First-principles data

compound & system & functional & remark & ¹⁷⁷Hf isotropic hyperfine parameter a$_{iso}$ [MHz] & axial part (A∥ − A$_{iso}$)/2 of the ¹⁷⁷Hf hyperfine tensor [MHz] \\
\hline
m-hafnium oxide & Se$_\text{O}$ defect, charge -1, spin 1/2, on the O site with 3 Hf at a mean 2.08 Å, about C1 symmetry, nucleus: Hf with 6 O at 2.13 to 2.25 Å and 1 Se at 2.47 Å, with the most spin & r2SCAN on HSE06 geometries & hardly checked against measurements for such a metal; the orbital term is left out, and may be large; the isotropic part lacks core polarization & -26.4 & -4.75 \\